Calculations on neutral argon in an interstitial position (Ar_i) in Sc3NiAl5 in P31m, #157 (27-atom cell) with HISS yield a density of electronic states g(E) within roughly 0.4 eV on either side of the Fermi level of 0.267 states/eV per atom. Calculations on a neutral titanium-on-scandium antisite defect (TiSc) in Sc3Ti5N8 in R-3m, #166 (32-atom cell) with LDA yield a density of electronic states g(E) within roughly 0.4 eV on either side of the Fermi level of 0.376 states/eV per atom. With r2SCAN, we obtain for post-perovskite CaRuO3 a density of electronic states g(E) within roughly 0.4 eV on either side of the Fermi level of 0.640 states/eV per atom. Calculations on Mg2Rh5B2Ge in P4/mbm, #127 with PBEsol yield a density of electronic states g(E) within roughly 0.4 eV on either side of the Fermi level of 0.226 states/eV per atom. With N12, we obtain for a substitutional silver impurity at the rhodium site (AgRh) (next to 12 Nb and 2 Rh) in Nb13Rh3 in Amm2, #38 (1 in 6) a density of electronic states g(E) within roughly 0.4 eV on either side of the Fermi level of 0.893 states/eV per atom. With HSE06, we obtain for Li2CuRhO4 in P2/m, #10 a density of electronic states g(E) within roughly 0.4 eV on either side of the Fermi level of 0.127 states/eV per atom, a near-EF spin polarization of 8.31 % and a maximum local spin moment of 0.596 μ_B. Calculations on NbWMo2Si8 in I4/mmm, #139 with HSE06 yield a density of electronic states g(E) within roughly 0.4 eV on either side of the Fermi level of 0.184 states/eV per atom. Calculations on Ca2RhZn3 in P63/mmc with BEEF-vdW yield a density of electronic states g(E) within roughly 0.4 eV on either side of the Fermi level of 0.516 states/eV per atom.